First-principles data

SnGeSSe (Pm) (+1.5% shear strain between [100] and [001]) was studied in rev-vdW-DF2, where its mh* (harmonic average over directions) equals 0.279 mₑ, its strain energy equals 0.305 meV per atom and its tangential stress equals 0.271 GPa.
Within GGA-PBEsol, Rh2O3(II)-type Ga2O3 (remark: doubtful) is found to have a mh* (harmonic average over directions) of 2.042 mₑ.